At the CCSD(T)//ωB97X-D3(BJ) level, the gas-phase dissociative electron attachment e⁻ + nPrOH → CH3CH2CH2O⁻ + H (parent molecule: 1-propanol) (remark: not checked against measurements) shows a 0 K thermochemical threshold energy of 2.70 eV.

According to CCSD(T)//ωB97X-D3(BJ), the fragmentation of an isolated AlH₃(NH₃) molecule into AlH₃⁻ and NH₃ upon electron attachment (remark: not checked against measurements) has a 0 K thermochemical threshold energy of 0.76 eV.

According to PBE0-D3(BJ)//ωB97X-D3(BJ), the gas-phase ion-pair formation e⁻ + CHFBrI → CHFI⁺ + Br⁻ + e⁻ (remark: not checked against measurements) has a 0 K thermochemical threshold energy of 7.61 eV.

At the CCSD(T)//ωB97X-D3(BJ) level, the gas-phase reaction e + W(OH)₄ → OH⁺ + W(OH)₃ + 2e (remark: not checked against measurements; a ground state's spin is unsure) shows a 0 K thermochemical threshold energy of 17.34 eV.